I-42d CuAlS2 (110)/I-42d ZnGeP2 (110) / r²SCAN+rVV10 / work of separation 1.68 J/m² / shortest distance across 2.23 Å / interface dipole 0.03 eV
Ge/Hg0.0625Zn0.75Mg0.1875Se on Ge(110) / HSE06+SOC / hole barrier from the first layer into the second 1.517 eV / calculated first layer's gap 0.716 eV / calculated second layer's gap 2.239 eV